crystal	system	theory	widest angle at molybdenum between Mo–F and Mo–N bonds [°]
gaseous MoF5(hmds)	name: (bis(trimethylsilyl)amido)pentafluoromolybdenum	ωB97X-D3(BJ)	179